Computed values

formula, case, theory, remark, result
otherwise H-covered AlN(0001), "reaction N2H4(g) + C2H5* → N2H3* + C2H6(g) (exchange with a surface group; the molecule's H atom bonds to the surface group's C atom, and the rest of the molecule stays on the surface) at a surface Al atom, H on three top atoms in four, a neighbouring Al bears H, 1.00 nm² cell", transition-state theory on RPBE//r2SCAN+rVV10, not checked against measurements; the surface rearranged as it relaxed, log10(r/s⁻¹) per free site from the gas at 1 Torr and 1100 °C 1.4; log10(r/s⁻¹) per free site from the gas at 1 Torr and 1350 °C 1.5; log10(r/s⁻¹) per free site from the gas at 1 Torr and 1600 °C 1.5; base-10 logarithm of the forward reaction rate constant (s⁻¹) from the adsorbed complex at 1100 °C 7.2; base-10 logarithm of the forward reaction rate constant (s⁻¹) from the adsorbed complex at 1350 °C 8.0; base-10 logarithm of the forward reaction rate constant (s⁻¹) from the adsorbed complex at 1600 °C 8.7
COOH* → CO2* + H* on Al/Cu-terminated η2-CuAl(001) (axes b < c < a), -, RPBE//rev-vdW-DF2, not checked against measurements, ΔEr (each adsorbed species calculated separately) -0.31 eV
Pt(111)/wz-AlN(0001)/Pt(111) heterostructure under short-circuit conditions, "8 cation planes thick, fcc Pt strained to fit the film, abrupt single-domain model, with 1/3 H added for each outermost cation at its top interface, polarized toward the top interface", r2SCAN+rVV10, not checked against measurements; an electrode reconstructed; an electrode reconstructed in the reference capacitor, top-contact Schottky barrier for electrons minus that of the stoichiometric contact -0.09 eV
"oxygen vacancy in amorphous mixed In–La oxide, metal ratio In:La = 5:1", "Fermi level at the conduction band minimum, against ½O2", DD-PBE0, "a learned potential made the glass; not checked against measurements; some of its traps are shallow in r2SCAN, and may ionise in a larger cell; at some sites another trap is over 1 eV lower", "root-mean-square deviation of the formation energy from its site average, charge 0 0.81 eV"